Calculated properties

NH4BAsO4F (No. 9) by r2SCAN+rVV10 shifted to the HSE06 gap -> refractive index at 589 nm (along b) 1.59, refractive index at 589 nm (at 12° from a) 1.59, refractive index at 589 nm (at 12° from c) 1.62
SnRh4ZrMg2 (No. 123) by r2SCAN -> electrons per atom (filled shells, Zr 4d) 2.9, band centre from the Fermi level (filled shells, Zr 4d) -3.29 eV, electrons per atom (filled shells, Rh 4d) 8.6, band centre from the Fermi level (filled shells, Rh 4d) -2.90 eV, electrons per atom (filled shells, Sn 5s) 1.3, band centre from the Fermi level (filled shells, Sn 5s) -8.89 eV
ScCu4 (I4/m) by r2SCAN -> interband ε2 (3 eV) 12, interband ε2 (5 eV) 8.5
RuMnV (No. 107) by r2SCAN -> nearest neighbours (V–Ru) 2.52 Å, nearest neighbours (V–Mn) 2.63 Å